{"compound": "interstitial O near the SiO2/Si0.75Ge0.25(001) interface, with the Si0.75Ge0.25 strained to Si", "system": "on the amorphous SiO2 side of interface 1 at 1.9 Å, 1 Ge + 2 Si neighbours in the +1 state and 2 Si in the -2 state", "method": "HISS", "remark": "one site in one model; one charge is only metastable; its depth differs with its charge; the same calculation in HSE06 missed its lab check", "(+1/0) charge transition level above the VBM of Si0.75Ge0.25 [eV]": -1.55}
{"compound": "N on Si's site near the interface of pseudomorphic Si0.75Ge0.25 on Si(001)", "system": "depth 7.2 Å in Si (interface 1), site coordinated by 4 Si", "method": "TASK", "remark": "one site in one model; one charge is only metastable; the same calculation in HSE06 missed its lab check", "(+1/0) charge transition level above the VBM of Si0.75Ge0.25 [eV]": -0.09}
{"compound": "a Ge vacancy near the interface of HfO2/SiO2 on Si0.75Ge0.25(001) strained to Si", "system": "3.1 Å into the Si0.75Ge0.25 from interface 4, the lower (001) face of Si0.75Ge0.25 against SiO2, at a site bonded to 2 Ge + 2 Si", "method": "HSE", "remark": "one site in one model; not converged with the cell's size; this method missed its lab check", "(0/-1) charge transition level above the VBM of Si0.75Ge0.25 [eV]": 0.37, "E_CBM(Si0.75Ge0.25) − ε(0/-1) [eV]": 0.54, "0/-1 CTL referenced to the VBM of amorphous HfO2 [eV]": 3.87, "separation between the amorphous HfO2 conduction-band edge and the 0/-1 trap level, E_C − E_t [eV]": 1.69, "0/-1 CTL referenced to the VBM of amorphous SiO2 [eV]": 4.43, "separation between the amorphous SiO2 conduction-band edge and the 0/-1 trap level, E_C − E_t [eV]": 3.04}